DFT results

When Ag₅Te₄ (P1̄) is calculated with r²SCAN, the volume is 24.6 Å3/atom.

We ran r²SCAN on Ca5Au4Bi (P4/mmm) and found that its EFG tensor eigenvalue Vzz for Bi is -35.8 ×10²¹ V/m², its Bi quadrupolar asymmetry parameter ηQ is 0.00, its magnitude of CQ(Bi) is 365 MHz and its highest Bi NQR frequency is 60.8 MHz.

We ran r2SCAN+rVV10 shifted to the HSE06 gap on BaAgAuSe₂ (Cmme) and found that its long-wavelength limit of the optical refractive index n∞ is 2.86, its clamped-ion dielectric permittivity ε(∞) is 8.16, its RI at 589 nm is 3.34, its birefringence in the long-wavelength limit is 0.350, its birefringence Δn at 589 nm is 0.778 and its photon energy at which the direct absorption coefficient reaches 1 μm⁻¹ is 1.90 eV.

We ran r2SCAN+U on Cs₅CdNi₄F₁₅ (P6₃/mmc) and found that its EFG tensor eigenvalue Vzz for Cd is 2.26 ×10²¹ V/m² and its Cd quadrupolar asymmetry parameter ηQ is 0.00.